We ran r²SCAN+rVV10 on an F atom (bonded to W; one of 6 alike) of intact adsorbed WF6 on hydroxylated MgO(111), with 13.1 bridging OH per nm² (coverage 1.09 per nm²) (remark: at best metastable, as a reacted form is lower; a bond of the surface opens) and found that its d(F–W) is 1.87 Å and its z − z(top heavy atom of the adsorbate-free surface) is 4.0 Å.
We ran r²SCAN+rVV10 on an F atom (in F4W; bonded to W) of the adsorbed product of the step WF5* → WF4* + F* (earlier: WF6 dissociates at its bond to F) on clean W(110) (surface coverage 0.88 nm⁻²) (remark: the product may have lower forms) and found that its d(F–W) is 1.85 Å and its z − z(top heavy atom of the adsorbate-free surface) is 3.2 Å.